First-principles data

β-Ga2O3 (space group C2/m), Fe on Ga's site next to Li on Ga's site, charge +1, spin 3, on the Ga site with 4 O at a mean 1.84 Å and the Ga site with 6 O at a mean 2.00 Å, about C1 symmetry, nucleus: Fe with 6 O at 1.71 to 2.13 Å, part of the defect and with the most spin | PBEsol on HSE06 geometries (remark: transition-metal guests' couplings missed their lab check; not a gapped ground state in this method; the orbital term is left out, and may be large) | isotropic component of the ⁵⁷Fe A tensor: -9.65 MHz | ⁵⁷Fe dipolar hyperfine parameter A$_{dip}$ (A∥ = A$_{iso}$ + 2A_dip): -2.90 MHz